Calculated properties

| Formula | Space group | Functional | Result |
|---|---|---|---|
| (110)-oriented chalcopyrite SnZnAs2 surface | I-42d | the study of adsorption in HSE06+D4 (starting from r2SCAN+rVV10's structures) | adsorption energy of NH3 by HSE06+D4 -1.23 eV |
| SrTlPS4 | Pnma | r2SCAN meta-GGA | formation energy -1.1 eV/atom |